Compound	Case	Functional	Remark	Energy released on binding a free NH$_{2}$ radical (positive if bound), charge 0 throughout [eV]	Binding energy (positive if bound) relative to a free NH$_{2}$ radical, Fermi level at the VBM of Si [eV]	Passivation energy relative to a free NH$_{2}$ radical (positive for binding), mid-gap Fermi level in Si [eV]	E$_{b}$ relative to an isolated NH$_{2}$ radical (positive if bound), E$_{F}$ at the conduction-band minimum of Si [eV]
Si dangling bond (backed by three Si) with added NH$_{2}$ near the Si$_{2}$N$_{2}$O/Si(001) interface	1.0 angstroms inside the silicon from interface 2	r2SCAN	one site in one model; the site was built around H, so may be tight; a lower structure may be missing; the passivant also bonds to other atoms; its depth differs with its charge; not checked against measurements	3.07	3.07	3.07	2.98